At the HISS level, Ag on C's site in C in Fd-3m (net spin 2 μB at charge -1 and 1 μB at charge -2) (remark: the spin is unsure; such values missed their lab check) shows an emission linewidth at 0 K for electron capture by the -1 charge state of 0.16 eV and a FWHM at 0 K of the luminescence from hole capture by a centre of charge -2 of 0.17 eV.

At the r2SCAN meta-GGA level, the carbon-hydrogen pair (C_Si–Hᵢ) in zinc-blende Si₀.₅Ge₀.₅ in F4̄3m, #216 (atomically ordered alloy, net magnetization 1 μB/cell (q = 0), 0 μB/cell (q = -1), metastable structure at q = -1) (remark: the same atoms are lower as another defect; such values missed their lab check) shows a FWHM at 0 K of the luminescence from hole capture by a centre of charge -1 of 0.13 eV.

According to DD-r²SCAN, the vacancy-vacancy pair (V_O–V_O) in monoclinic HfO₂ (4-fold Hf-coordinated O site (mean distance 2.20 Å) and 3-fold Hf-coordinated O site (mean distance 2.08 Å), total magnetic moment 1 μB for q = +1 and 0 μB for q = 0) (remark: such values missed their lab check) has an emission linewidth at 0 K for electron capture by the +1 charge state of 0.43 eV.

According to HISS, interstitial zirconium in m-ZrO₂ (net magnetization 1 μB (q = +1), 0 μB (q = 0)) (remark: the host also self-traps holes; such values missed their lab check) has a FWHM at 0 K of the luminescence from hole capture by a centre of charge 0 of 0.45 eV.